[DFT-r2SCAN] scheelite-type CaMoO4 (I41/a): elastic constant (C16) = -14.9 GPa